| Formula | Symmetry | Case | Functional | Remark | Result |
|---|---|---|---|---|---|
| ordered CsSnBrCl1.5I0.5 | Amm2, no. 38 | - | PBEsol | doubtful | average electronic part of the relative permittivity 6.040; mean long-wavelength refractive index 2.458 |
| InCdBiCl6 (indium cadmium bismuth chloride) | P312, no. 149 | - | EV93 | - | average electronic part of the relative permittivity 3.516; mean long-wavelength refractive index 1.875; optical anisotropy Δn (n_e − n_o) -0.055 |
| Rb3Bi3Te2SSe3 | Cm, no. 8 | - | r²SCAN | - | average electronic part of the relative permittivity 8.465; mean long-wavelength refractive index 2.909 |
| TlInSeCl6 | I-4 | -2.4% uniaxial strain along [001] | r²SCAN | - | average electronic part of the relative permittivity 4.549; mean long-wavelength refractive index 2.133 |
| Sn2PbS2I2 | C2/m, no. 12 | - | r²SCAN | - | average electronic part of the relative permittivity 7.407; mean long-wavelength refractive index 2.722 |
| K2MgGeSe4 | I-42m | +1.2% biaxial strain in the (110) plane | r2SCAN+D3(BJ) | - | average electronic part of the relative permittivity 4.640; mean long-wavelength refractive index 2.154 |
| LiBC4As4 | P-43m, no. 215 | - | r²SCAN | - | average electronic part of the relative permittivity 3.240; mean long-wavelength refractive index 1.800; optical anisotropy Δn (n_e − n_o) 0.000 |
| ordered In0.5Al0.5P0.5As0.5 | P3m1, no. 156 | - | EV93 | - | average electronic part of the relative permittivity 8.879; mean long-wavelength refractive index 2.980 |
| GaAl3BP5 | R3m, no. 160 | -1% biaxial strain in the (0001) plane | PBEsol | doubtful | average electronic part of the relative permittivity 9.408; mean long-wavelength refractive index 3.067 |
| AuInS2 | R-3m | - | PBEsol | doubtful | average electronic part of the relative permittivity 7.838; mean long-wavelength refractive index 2.800 |
| CdAl2SeTe3 | P1, no. 1 | - | EV93 | - | average electronic part of the relative permittivity 6.787; mean long-wavelength refractive index 2.605 |
| ordered Zn0.2Cd0.8S0.2Se0.8 | Imm2, no. 44 | - | PBEsol | doubtful | average electronic part of the relative permittivity 7.714; mean long-wavelength refractive index 2.777 |